Simulation summary

V3LiOF11 (P21)
functional: r²SCAN+U+rVV10
remark: the magnetic order is undecided
maximum magnetic moment on an individual atom: 0.78 μB
saturation magnetic polarisation J_s: 0.00 T
energy advantage of parallel spin alignment over the best alternative arrangement: -2 meV per magnetic atom

Nb5Co3 intermetallic (Cmmm)
functional: r2SCAN
maximum magnetic moment on an individual atom: 1.64 μB
saturation magnetic polarisation J_s: 0.43 T
absolute spin polarisation at the Fermi level: 46 %
energy advantage of parallel spin alignment over the best alternative arrangement: 21.5 meV per magnetic atom

Fe9Pd9Pt8 (P4/m)
functional: r2SCAN
maximum magnetic moment on an individual atom: 3.40 μB
saturation magnetic polarisation J_s: 1.10 T
absolute spin polarisation at the Fermi level: 45 %
energy advantage of parallel spin alignment over the best alternative arrangement: 44 meV per magnetic atom

magnesium manganese tungsten nitride (Mg2MnWN4) (P63/mmc)
functional: r2SCAN
maximum magnetic moment on an individual atom: 2.55 μB
saturation magnetic polarisation J_s: 0.00 T
absolute spin polarisation at the Fermi level: 0.00 %
energy advantage of parallel spin alignment over the best alternative arrangement: -33 meV per magnetic atom

Ca5CAs2 (P21/c)
functional: r2SCAN
maximum magnetic moment on an individual atom: 0.11 μB

GaMnMg2LaP4 (P21/m)
functional: r²SCAN+rVV10
maximum magnetic moment on an individual atom: 3.16 μB
saturation magnetic polarisation J_s: 0.00 T
energy advantage of parallel spin alignment over the best alternative arrangement: -131 meV per magnetic atom

Fe3Sn6Ge (C2/m)
functional: r2SCAN
maximum magnetic moment on an individual atom: 2.40 μB
saturation magnetic polarisation J_s: 0.13 T
absolute spin polarisation at the Fermi level: 1 %

Ti2Co3Si (P63/mmc)
functional: r2SCAN
remark: the magnetic order is undecided
maximum magnetic moment on an individual atom: 0.08 μB
saturation magnetic polarisation J_s: 0.02 T
absolute spin polarisation at the Fermi level: 8 %
energy advantage of parallel spin alignment over the best alternative arrangement: 0.0 meV per magnetic atom